[PBEsol+DMFT] VFeMnGeN in Fmmm: largest long-lived d-shell local moment in the paramagnetic state = 1.456 Bohr magnetons, largest instantaneous d-shell magnetic moment = 2.447 Bohr magnetons, mass enhancement factor = 2.269
[PBEsol+DMFT] ilmenite-type MgTiO₃: largest long-lived d-shell local moment in the paramagnetic state = 0.000 Bohr magnetons, largest instantaneous d-shell magnetic moment = 1.169 Bohr magnetons
[PBEsol+DMFT] NbPd6Zn in P4/mmm: largest long-lived d-shell local moment in the paramagnetic state = 0.076 Bohr magnetons, largest instantaneous d-shell magnetic moment = 1.734 Bohr magnetons
[PBEsol+DMFT] (010)-oriented Ag₃MnF₇ surface in Cm, monoclinic, 7.1 Å thick film: largest long-lived d-shell local moment in the paramagnetic state = 2.958 Bohr magnetons, largest instantaneous d-shell magnetic moment = 3.080 Bohr magnetons
[PBEsol+DMFT] (010)-oriented Ti₄Ni₂P₃ surface in Amm2, orthorhombic, 10.7 Å thick film: largest long-lived d-shell local moment in the paramagnetic state = 0.368 Bohr magnetons, largest instantaneous d-shell magnetic moment = 1.671 Bohr magnetons, mass enhancement factor = 1.286
[PBEsol+DMFT] Ti₂Mo in I4/mmm, tetragonal: largest long-lived d-shell local moment in the paramagnetic state = 0.195 Bohr magnetons, largest instantaneous d-shell magnetic moment = 1.745 Bohr magnetons, mass enhancement factor = 1.183
[PBEsol+DMFT] YTiO₃ in R3c, rhombohedral: largest long-lived d-shell local moment in the paramagnetic state = 0.741 Bohr magnetons, largest instantaneous d-shell magnetic moment = 1.348 Bohr magnetons, mass enhancement factor = 2.770
[PBEsol+DMFT] Pd8SeS in P-4: largest long-lived d-shell local moment in the paramagnetic state = 0.032 Bohr magnetons, largest instantaneous d-shell magnetic moment = 0.705 Bohr magnetons, mass enhancement factor = 1.087